Simulation summary

rhombohedral Li2NaInCl6 (R3), -2.4% biaxial strain in the (10-10) plane, other dimensions held
functional: PBEsol
strain energy: 5.102 meV/atom
average in-plane normal stress (+ tensile, − compressive): -1.670 GPa

tetragonal ordered In0.2Ga0.4Al0.4As (I-4m2), +3% uniaxial strain along [110]
functional: PBEsol
strain energy: 4.691 meV/atom
σ_uniaxial (tensile > 0): 2.172 GPa

cubic ordered FrBa0.5Sr0.5F3 (Fm-3m), +2% biaxial strain in the (111) plane, other dimensions held
functional: r2SCAN+D3(BJ)
strain energy: 5.071 meV/atom
average in-plane normal stress (+ tensile, − compressive): 1.647 GPa

hexagonal ZrGa2 (P6/mmm), +1.5% shear strain between [0001] and [11-20]
functional: MACE-MPA-0 (machine-learned potential)
strain energy: 1.305 meV/atom
shear stress: 1.586 GPa

Sr3V2O8 (R-3m), -3.6% biaxial strain in the (0001) plane, other dimensions held
functional: PBEsol
strain energy: 21.82 meV/atom
average in-plane normal stress (+ tensile, − compressive): -7.692 GPa

beta-silicon nitride, +1.12% shear strain between [0001] and [11-20]
functional: r2SCAN+D4
strain energy: 0.451 meV/atom
shear stress: 1.223 GPa

Ir4NiSi2 (R-3m), +1.5% biaxial strain in the (0001) plane
functional: PET-OMAD-S (machine-learned potential)
strain energy: 8.162 meV/atom
average in-plane normal stress (+ tensile, − compressive): 6.423 GPa

rhombohedral zinc silicon arsenide (ZnSiAs2) (R3m), -2% biaxial strain in the (11-20) plane
functional: HSE12
strain energy: 7.546 meV/atom
average in-plane normal stress (+ tensile, − compressive): -2.835 GPa

rhombohedral AuIrS2 (R-3m), -1% uniaxial strain along [0001]
functional: r2SCAN-L
strain energy: 1.535 meV/atom
σ_uniaxial (tensile > 0): -2.376 GPa

MgZnGeS4 (I-4), -1.2% uniaxial strain along [110]
functional: PET-OMat-S+D3(BJ) (machine-learned potential)
strain energy: 0.637 meV/atom
σ_uniaxial (tensile > 0): -0.816 GPa

tetragonal ordered Sc0.5Al0.5N (I41/amd), +1.5% biaxial strain in the (001) plane, other dimensions held
functional: PBEsol
strain energy: 6.240 meV/atom
average in-plane normal stress (+ tensile, − compressive): 6.753 GPa

chalcopyrite copper gallium telluride, -1.5% uniaxial strain along [110]
functional: r2SCAN+SOC
strain energy: 1.484 meV/atom
σ_uniaxial (tensile > 0): -1.167 GPa